According to r2SCAN+SOC, a Nb substitutional on Cu (NbCu) in orthorhombic SrCuO2 (1 in every 8 substituted) has a density of states within about 0.4 eV of the Fermi level of 0.253 states/eV per atom. According to DFT-PBEsol, Sn substituting for Ge in HfPdGe [P63mc] (1 in 12) has a density of states within about 0.4 eV of the Fermi level of 0.266 states/eV per atom. According to DFT-PBEsol, a neutral As vacancy (next to 3 Ni) in Sr2NiCuAs2 [P-6m2] (24-atom cell) (remark: doubtful) has a density of states within about 0.4 eV of the Fermi level of 0.446 states/eV per atom. At the optPBE-vdW level, full-Heusler TiNi2Sn shows a density of states within about 0.4 eV of the Fermi level of 0.696 states/eV per atom. According to DFT-r2SCAN, a neutral Ga vacancy (VGa) (site 3 of 3) in Ba2In3Ga4Sn intermetallic [P-4m2] (30-atom simulation cell) has a density of states within about 0.4 eV of the Fermi level of 0.339 states/eV per atom. At the r2SCAN+rVV10 level, a neutral Si-on-Co antisite defect (SiCo) in hafnium cobalt silicide HfCoSi [P4/nmm] (24-atom simulation cell) shows a density of states within about 0.4 eV of the Fermi level of 0.510 states/eV per atom. According to DFT-PBEsol, a neutral Au vacancy (VAu) in NiAu2Zn intermetallic [P4/mmm] (32-atom simulation cell) has a density of states within about 0.4 eV of the Fermi level of 0.496 states/eV per atom. According to DFT-r2SCAN, V2Pd3 intermetallic [P2_1/m] has a density of states within about 0.4 eV of the Fermi level of 1.203 states/eV per atom. At the DFT-HSE06 level, β′-TiCu4 shows a density of states within about 0.4 eV of the Fermi level of 0.395 states/eV per atom. At the mBEEF level, an Au substitutional on Pt (AuPt) (next to 4 Al, 4 Ni and 4 Pt) in Pt4Ni3Al2 intermetallic [C2/m] (1 in every 16 substituted) shows a density of states within about 0.4 eV of the Fermi level of 0.944 states/eV per atom. At the DFT-PBEsol level, a Ge substitutional on Ga (GeGa) (site 4 of 9) in Ir2Ga9 intermetallic [Pc] (1 in every 36 substituted) shows a density of states within about 0.4 eV of the Fermi level of 0.229 states/eV per atom. At the DFT-HSE06 level, a Bi substitutional on Sn (BiSn) in SrMgAlSn2 intermetallic [I-4m2] (1 in every 10 substituted) shows a density of states within about 0.4 eV of the Fermi level of 0.290 states/eV per atom. At the SOGGA level, Hf2MnCo3 intermetallic [P6_3/mmc] (remark: not the ground state) shows a density of states within about 0.4 eV of the Fermi level of 1.180 states/eV per atom, a spin polarisation near the Fermi level of -12.90 % and a largest spin moment on one atom of 2.083 μB. According to DFT-PBEsol, a nanosheet of UNI (remark: doubtful) has a density of states within about 0.4 eV of the Fermi level of 1.464 states/eV per atom and a spin polarisation near the Fermi level of 94.24 %. At the BEEF-vdW level, a neutral Zn vacancy (site 3 of 4) in Ta3MoZn8 [P3m1] (36-atom cell) shows a density of states within about 0.4 eV of the Fermi level of 0.495 states/eV per atom. According to rMS-RPBEl, the tungsten aluminum oxide WAlO4 [Cmmm] has a density of states within about 0.4 eV of the Fermi level of 0.188 states/eV per atom. At the DFT-PBEsol level, a neutral Ni vacancy (VNi) (next to 1 Al, 3 La, 7 Ni and 1 Rh) in La2RhNi8Al intermetallic [Cmmm] (36-atom simulation cell) shows a density of states within about 0.4 eV of the Fermi level of 1.032 states/eV per atom. At the r2SCAN+SOC level, WPt4Cu3 intermetallic [C2/m] shows a density of states within about 0.4 eV of the Fermi level of 0.493 states/eV per atom. According to v2-sregTM, V substituting for Ti in δ′-Ti2N [I41/amd] (25% V) has a density of states within about 0.4 eV of the Fermi level of 0.559 states/eV per atom. At the r2SCAN+D3(BJ)+SOC level, Ca2La4As3N2 [I4/mmm] shows a density of states within about 0.4 eV of the Fermi level of 0.225 states/eV per atom. At the r2SCAN+rVV10 level, a neutral Sn vacancy (VSn) in silver copper tin selenide AgCu2SnSe4 [I-42m] (32-atom simulation cell) shows a density of states within about 0.4 eV of the Fermi level of 0.620 states/eV per atom. At the r2SCAN+SOC level, a P substitutional on C (PC) in titanium niobium carbide TiNb2C2 [C2/c] (1 in every 12 substituted) shows a density of states within about 0.4 eV of the Fermi level of 0.511 states/eV per atom. According to SG4, a neutral Ni vacancy (Vac_Ni) in titanium vanadium nickel silicide TiV2NiSi2 [R-3m] (24-atom simulation cell) has a density of states within about 0.4 eV of the Fermi level of 1.038 states/eV per atom. At the TPSS level, a neutral O interstitial in Hf4SeS [P-6m2] (24-atom cell) shows a density of states within about 0.4 eV of the Fermi level of 0.439 states/eV per atom.